Simulation summary

[LAK on r²SCAN geometries] InGaZnO4 in the amorphous state, O atom (bonded to 1 In and 2 Ga; 2.32 Å from the defect) at interstitial H (charge +1; as a hydroxyl; nearest metals Ga at 2.4 Å, Zn at 2.5 Å, Zn at 2.7 Å, Zn at 2.8 Å and Ga at 3.0 Å) (remark: such values missed their lab check; a learned potential made the glass): C_Q (e²qQ/h) of ¹⁷O = 5.00 MHz